Calculated properties

rhombohedral magnesium cyanamide (MgCN2) (space group R-3m, #166), O_i^{0} center, 32-atom cell, from the pure elements by DFT (LDA) (remark: doubtful: it includes the strain energy of another functional's geometry) → ΔE_f 0.75 eV
Ga8Se7S, neutral Se vacancy (site 1 of 3) in a sheet, 32-atom cell by PBE+D3 → E_vac − E_VBM 5.42 eV
(10-10) hexagonal-diamond germanium surface, 3.5 Å film, hydrogen-capped by r2SCAN+rVV10 → E_vac − E_VBM 4.98 eV
trigonal CdHgS4Zn2 (space group P3m1, #156) by DFT-PBE → calculated energy band gap 0.68 eV
hexagonal InMo3Se3 (space group P6_3/m, #176) by DFT (LDA) → a-axis lattice constant 8.629 Å, cell parameter along the c axis 4.455 Å, mass density 7.395 g/cc, average nearest-neighbor distance 2.672 Å, smallest interatomic separation 2.574 Å; vs observed: a = 8.835, c = 4.492 Å (Tl2Mo6Se6 type, single crystal, X-ray diffraction)
trigonal Ga4SSe3 (space group P3m1, #156), Ga_Se^{0} center (site 1 of 3), 32-atom cell, from the pure elements by LAK (remark: doubtful: it includes the strain energy of another functional's geometry) → ΔE_f 3.25 eV
hexagonal lithium iodate (LiIO3) (space group P6_3, #173) by HSE06@PBE → calculated energy band gap 4.96 eV; vs observed: band gap = 4.37 eV (298 K)
InCu3O2 (space group P2), (100) surface, 13.7 Å film by SevenNet-l3i5 (machine-learned potential) → surface energy γ 0.40 J/m2
(11-20) wurtzite zinc sulfide surface (space group P6_3mc, #186), 5.7 Å film by PBEsol+D3(BJ) → electron affinity (EA) 3.44 eV; vs observed: ZnS (phase not stated): electron affinity = 3.8 eV
corundum V2O3 (space group R-3c) by DFT-PBEsol → average DOS within approximately ±0.4 eV of the Fermi level 0.510 states/eV per atom, spin polarisation in the vicinity of the Fermi level 23.44 %, highest spin moment of any atom 0.803 μ_B; vs observed: ordered moment = 1.2 μB (for V)
(110) chalcopyrite copper gallium sulfide surface, 3.8 Å film by DFT-PBE → average nearest-neighbor distance 2.233 Å, vertical distance between the film's topmost and bottommost nuclei 2.646 Å, smallest interatomic separation 2.223 Å
Li6SbAs (space group R-3m), neutral As vacancy, 32-atom cell, from the pure elements by AM05 → ΔE_f 3.81 eV
(100) orthorhombic PdPtSi2 surface (space group Pmn2_1, #31), 7.1 Å film by DFT-PBE → average nearest-neighbor distance 2.399 Å, vertical distance between the film's topmost and bottommost nuclei 5.234 Å, smallest interatomic separation 2.366 Å
rhombohedral GeN4Si2 (space group R3m, #160), V_N^{0} center (site 3 of 4), 28-atom cell, from the pure elements by PET-OMat-S (machine-learned potential) → ΔE_f 3.53 eV
(110) cubic aluminum arsenide surface, 12.2 Å film by PBE0@PBE → E_vac − E_VBM 6.10 eV; vs observed: AlAs (F-43m): ionisation energy = 6 eV
orthorhombic AlInN8Sc6 (space group Pmmm, #47) by PBE0 → calculated maximum bandgap in the neighbourhood of the Fermi energy 2.346 eV, calculated highest occupied to lowest unoccupied eigenvalue gap 2.346 eV